Calculated properties

crystal	functional	remark	energy of a form that breaks surface bonds, relative to the lowest intact form [eV]
Pt_2 on hydroxylated monoclinic HfO$_{2}$($\bar{1}$11) (2.3 terminal, 2.3 bridging OH per nm²)	r2SCAN+rVV10	this method missed its lab check; reactions weren't searched for, so a lower one may exist	-0.09
a 4-atom Au cluster on bare InP(110)	r2SCAN+rVV10	this method missed its lab check; reactions weren't searched for, so a lower one may exist	-0.50
cluster of 3 aluminum atoms on an octahedrally coordinated (1T) SnS$_{2}$ monolayer	r2SCAN+rVV10	this method missed its lab check; reactions weren't searched for, so a lower one may exist	-5.23
a 5-atom Nb cluster on Ru(0001), with a full layer of H in fcc hollows	r2SCAN+rVV10	this method missed its lab check; reactions weren't searched for, so a lower one may exist	-5.77
cluster of 6 palladium atoms on an octahedrally coordinated (1T) PtSe$_{2}$ monolayer	r2SCAN+rVV10	this method missed its lab check; reactions weren't searched for, so a lower one may exist	-2.65